First-principles data

At the r²SCAN + T-matrix and Boltzmann transport level, nickel at an interstitial site in germanium (Ge) (neutral, 1e20 defects/cm³) (remark: this method missed its lab check; rough, as an atom is too loosely held to be harmonic) shows a lattice thermal conductivity at 300 K with defect scattering from force-constant changes only (defect mass neglected) of 46.1 W m-1 K-1. According to HSE06 (partly with r²SCAN force constants) + T-matrix and Boltzmann transport, lithium on the carbon site in 4H-silicon carbide (4H polytype, quasi-cubic (k) C site, charge +3, Li relaxed off the site, like an interstitial beside a vacancy, no free-carrier scattering, 1e20 defects/cm³, averaged over directions) (remark: the same calculation in r2SCAN missed its lab check on dopants that give free carriers; the defect's scattering is probably a little low; from a small supercell, whose images affect the defect strongly) has a phonon thermal conductivity at 300 K with mean free paths limited to 20 nm by boundary scattering of 23.9 W m-1 K-1, a phonon thermal conductivity at 300 K with mean free paths limited to 100 nm by boundary scattering of 47.8 W m-1 K-1 and a phonon thermal conductivity at 300 K with mean free paths limited to 1000 nm by boundary scattering of 79.6 W m-1 K-1. At the PBEsol (partly with r²SCAN force constants) + T-matrix and Boltzmann transport level, hafnium on the aluminum site in aluminum arsenide (AlAs) (charge +1, no free-carrier scattering, 1e20 defects/cm³) (remark: the same calculation in r2SCAN missed its lab check on dopants that give free carriers; the defect's scattering is probably a little low) shows a phonon thermal conductivity at 300 K with mean free paths limited to 20 nm by boundary scattering of 5.78 W m-1 K-1, a phonon thermal conductivity at 300 K with mean free paths limited to 100 nm by boundary scattering of 10.6 W m-1 K-1 and a phonon thermal conductivity at 300 K with mean free paths limited to 1000 nm by boundary scattering of 15.9 W m-1 K-1. At the HSE06 (partly with r²SCAN force constants) + T-matrix and Boltzmann transport level, sulfur on the arsenic site in indium(III) arsenide (InAs) (charge +1, no free-carrier scattering, 1e20 defects/cm³) (remark: the same calculation in r2SCAN missed its lab check on dopants that give free carriers; the defect's scattering is probably a little low) shows a phonon thermal conductivity at 300 K with mean free paths limited to 20 nm by boundary scattering of 3.23 W m-1 K-1, a phonon thermal conductivity at 300 K with mean free paths limited to 100 nm by boundary scattering of 7.21 W m-1 K-1 and a phonon thermal conductivity at 300 K with mean free paths limited to 1000 nm by boundary scattering of 15.1 W m-1 K-1.